First-principles data

Task: estimate the r2SCAN+rVV10 result for RuBr3 (P6_3/mcm, hexagonal).
Answer: worst-axis ρ_0λ 96.6 ×10⁻¹⁶ Ω m² and transport spin polarization P_t -16 %

Task: estimate the r2SCAN+rVV10 result for AuRbI2 (R-3m, rhombohedral).
Answer: hole effective mass in the ab plane 4.4 m_e and effective mass of holes in the c direction 0.88 m_e

Q: What does r2SCAN give for LaNiPdGa2 (P4/nmm)?
A: The heat of formation is -0.72 eV atom⁻¹.

Q: What does r2SCAN give for TiHf3N4 (R-3m, rhombohedral)?
A: The real part of the dielectric function at 633 nm is -14 and the imaginary part of the dielectric constant at a wavelength of 633 nm is 2.6.

Q: What does r2SCAN give for alunite (KAl3S2O14H6)?
A: The shortest H–O bond length is 0.97 Å, the shortest S–O bond length is 1.46 Å, the shortest Al–O bond length is 1.88 Å and the shortest K–O bond length is 2.83 Å.

Task: estimate the r2SCAN result for TiVSn4 (I4/mcm).
Answer: incompressibility 80 GPa

Q: What does r2SCAN give for AlAg3Y4 (Pmm2, orthorhombic)?
A: The average partial charge on yttrium by Bader partitioning is 1.54 e, the average partial charge on silver by Bader partitioning is -1.64 e and the average partial charge on aluminum by Bader partitioning is -1.27 e.

Q: What does r2SCAN give for Au2AgBa (R-3m, rhombohedral)?
A: The hyperbolic bandwidth is 0.03 eV and the average interband contribution to Im(ε) in the 800–2500 nm range is 22.